Simulation summary

[PET-OMat-S (machine-learned potential)] NbRu3Si2 [P4/mmm], neutral V_Ru (14-fold site), 24-atom host supercell, chemical potentials taken from the elemental phases: formation enthalpy = 1.85 eV
[r2SCAN] NaLa2FeO6 [R-3], neutral H interstitial, 30-atom cell, from the pure elements: formation enthalpy = -0.13 eV
[LAK] SnSSe [P63mc], sheet, 2 layers (remark: doubtful): electron affinity (EA) = 5.57 eV
[PET-OMat-S (machine-learned potential)] TaAuAl [P4/nmm]: bulk modulus = 138 GPa
[LDA] Zr2PS2 [R-3m], freestanding sheet, 2 monolayers: energy of cleavage = 0.30 J m⁻²
[r2SCAN] Ni2GaGeO6 [R3]: a = 4.936 Å, lattice parameter c = 13.33 Å
[HSE06] TaTi2O6 [P-31m], (11-20)-oriented surface, 5.0 Å thick film: electron affinity (EA) = 3.96 eV
[r2SCAN+rVV10] Li4TeO5 [P-1], N substituting for O (site 5 of 5), 1 in 20: energy of substitution = 5.16 eV
[SCAN] Mg5NbO6 [C2/m]: calculated band gap Eg = 0.00 eV
[BLYP] NbMoW2 [Imm2] (remark: doubtful: it includes the strain energy of another functional's geometry): mixing energy relative to NbMo3 and NbW3 in the Immm structure = 10.09 meV/atom
[PBEsol] BaSrW2O8 [I-4]: bulk modulus = 66 GPa
[PET-MAD-S 1.6 (machine-learned potential)] Be3ZnTe3S [R3m]: bulk modulus = 60 GPa
[r2SCAN] titanite-type CaGe2O5 [C2/c], In_Ge (4-fold site), site fraction 1/8: total magnetization of the cell = 1 Bohr magnetons, max. atomic spin moment ms = 0.253 Bohr magnetons
[HSE06] FrSeO2F [P21/m], (010) surface, 13.2 Å film: ionization energy = 7.36 eV
[mBEEF] VB3 [C2/m] (remark: doubtful: it includes the strain energy of another functional's geometry): ΔHf = -0.50 eV atom⁻¹
[MACE-MPA-0 (machine-learned potential)] Li4Tl2ICl5 [I-42m]: ΔHf = -1.53 eV atom⁻¹
[r2SCAN+rVV10] V3Ru5 [Pbam], Hf_V (8-fold site), site fraction 1/12: mean density of states in a window of roughly ±0.4 eV centred on EF = 0.549 states/eV per atom
[TPSS] Mo3S2Se4 [Cm]: calculated band gap Eg = 0.83 eV
[HSE06] HfSHBr, In_Hf in a sheet, site fraction 1/9 (remark: doubtful: it includes the strain energy of another functional's geometry): energy of substitution = 5.46 eV
[r2SCAN] MgScPt [P-62m], (10-10)-oriented surface, 18.4 Å thick film: mean density of states in a window of roughly ±0.2 eV centred on EF = 0.703 states/eV per atom
[HSE06] Ba2MgSeO6 [Fm-3m], neutral V_O, 40-atom host supercell, chemical potentials taken from the elemental phases (remark: doubtful: it includes the strain energy of another functional's geometry): formation enthalpy = 2.35 eV
[rev-vdW-DF2] BaAg10Zn2 [P-1], neutral H_i, cell size N_atoms = 26: mean density of states in a window of roughly ±0.4 eV centred on EF = 0.308 states/eV per atom
[HSEsol] La2Ni2Ga [C2/c], (010)-oriented surface, 11.0 Å thick film: calculated band gap Eg = 0.00 eV
[HSE06] SrMgPdAg [R3m], (11-20)-oriented surface, 4.6 Å thick film (remark: doubtful): work function φ = 3.44 eV
[r2SCAN] Ta6Nb [R-3], neutral Nb_Ta, cell size N_atoms = 35: mean density of states in a window of roughly ±0.4 eV centred on EF = 1.297 states/eV per atom
[LDA] BaMgF4 [Cmcm], (010)-oriented surface, 7.2 Å thick film: ionization energy = 8.48 eV
[BEEF-vdW] Ti2CN [P-1], neutral N-on-C antisite (site 1 of 2), 24-atom cell, from the pure elements (remark: doubtful: it includes the strain energy of another functional's geometry): formation enthalpy = -1.53 eV
[LDA] Mg2Au9Ag [P4/mmm]: mean density of states in a window of roughly ±0.4 eV centred on EF = 0.292 states/eV per atom
[HSE06] LaRhSn2 [Cmcm], (001)-oriented surface, 6.9 Å thick film: calculated band gap Eg = 0.00 eV
[PBEsol] MgLaSc2Pd4 [R-3m], (11-20)-oriented surface, 9.1 Å thick film: mean density of states in a window of roughly ±0.2 eV centred on EF = 0.673 states/eV per atom
[PBEsol] VCoSi [R-3m], (11-20)-oriented surface, 7.5 Å thick film: net magnetic moment μ = 0.33 μ_B/atom
[PBEsol] WAl3 [Pmm2], Ta_W, site fraction 1/8: energy of substitution = -0.36 eV